Computed values

Formula; Space group; System; Method; Remark; Frequency below which phonons carry 50% of the heat [THz]; Phonon MFP at 50% thermal conductivity accumulation [nm]
BN; No. 216; Fe(i) defect, defects of charge +2 at 1×10²⁰ cm⁻³, 300 K, single-mode relaxation time approximation, no scattering by free electrons or holes; r2SCAN + T-matrix and Boltzmann transport; "this method missed its lab check on dopants that give free carriers; the defect's scattering is probably a little low; rough, as a distortion around the defect is nearly unstable"; 10; 50
periclase (MgO); -; K(Mg) defect, defects of charge -1 at 1×10²⁰ cm⁻³, 300 K, single-mode relaxation time approximation, no scattering by free electrons or holes; r2SCAN + T-matrix and Boltzmann transport; "this method missed its lab check on dopants that give free carriers; the defect's scattering is probably a little low"; 5.6; 36
alpha-Al2O3; No. 167; H(i) defect, defects of charge -1 at 1×10²⁰ cm⁻³, 300 K, single-mode relaxation time approximation, no scattering by free electrons or holes; HSE06 (partly with r2SCAN force constants) + T-matrix and Boltzmann transport; "the same calculation in r2SCAN missed its lab check on dopants that give free carriers; the defect's scattering is probably a little low"; 4.4; 61
zinc-blende BP; -; C(i) defect, charge state +1, 1 unpaired electron, free-carrier scattering neglected, defect concentration 1 × 10²⁰ cm⁻³, T = 300 K, RTA; PBEsol (partly with r2SCAN force constants) + T-matrix and Boltzmann transport; "the same calculation in r2SCAN missed its lab check on dopants that give free carriers; leaves out scattering by the defect's spin or reorientation; from a small supercell, whose images affect the defect strongly"; 3.0; 790
wurtzite AlN; P63mc; W on Al's site, charge +1, 2 unpaired electrons, no free-carrier scattering, 1e20 defects/cm³, 300 K, relaxation-time approximation; HSE06 (partly with r2SCAN force constants) + T-matrix and Boltzmann transport; "the same calculation in r2SCAN missed its lab check on dopants that give free carriers; the defect's scattering is probably a little low; leaves out scattering by the defect's spin or reorientation"; 7.1; 45
C; Fd-3m; interstitial Na, charge +1, no free-carrier scattering, 1e20 defects/cm³, 300 K, relaxation-time approximation; HSE06 (partly with r2SCAN force constants) + T-matrix and Boltzmann transport; "the same calculation in r2SCAN missed its lab check on dopants that give free carriers; from a small supercell, whose images affect the defect strongly"; 4.5; 3100
zinc-blende GaP; No. 216; O(P) defect, defects of charge -1 at 1×10²⁰ cm⁻³, 300 K, single-mode relaxation time approximation, no scattering by free electrons or holes; r2SCAN + T-matrix and Boltzmann transport; "this method missed its lab check on dopants that give free carriers; the defect's scattering is probably a little low"; 1.6; 480
wurtzite ZnO; No. 186; P(O) defect, charge 0, 1 unpaired e⁻, defect conc. 1E20/cm³, temp. 300 K, BTE-RTA; r2SCAN + T-matrix and Boltzmann transport; "this method missed its lab check; leaves out scattering by the defect's spin or reorientation; the change in the bonds probably reaches beyond the atoms calculated"; 2.3; 54
bixbyite In2O3; -; Ti(In) defect, indium site of C2 point symmetry, charge q = +1, scattering from mobile carriers omitted, [defect] = 1 × 10²⁶ m⁻³, temperature 300 K, relaxation-time approx.; r2SCAN + T-matrix and Boltzmann transport; "this method missed its lab check on dopants that give free carriers; the defect's scattering is probably a little low"; 1.5; 130
3C-SiC; -; Li(i) defect, defects of charge +1 at 1×10²⁰ cm⁻³, 300 K, single-mode relaxation time approximation, no scattering by free electrons or holes; PBEsol (partly with r2SCAN force constants) + T-matrix and Boltzmann transport; "the same calculation in r2SCAN missed its lab check on dopants that give free carriers; the defect's scattering is probably a little low; may not be converged in the phonon mesh"; 4.5; 760
beta-Si3N4; No. 176; H(i) defect, defects of charge -1 at 1×10²⁰ cm⁻³, 300 K, single-mode relaxation time approximation, no scattering by free electrons or holes; HSE06 (partly with r2SCAN force constants) + T-matrix and Boltzmann transport; "the same calculation in r2SCAN missed its lab check on dopants that give free carriers; the defect's scattering is probably a little low; this method makes the pure crystal's conductivity far too high"; 4.1; 330
alpha-Ge; -; H(Ge) defect, charge state -3, off-site H (interstitial–vacancy-like), free-carrier scattering neglected, defect concentration 1×10²⁰ cm⁻³, 300 K, RTA; r2SCAN + T-matrix and Boltzmann transport; "this method missed its lab check on dopants that give free carriers; rough, as its electronic state depends on the k-points; rough, as an atom is too loosely held to be harmonic; sensitive to a small gap between the defect's levels"; 0.85; 570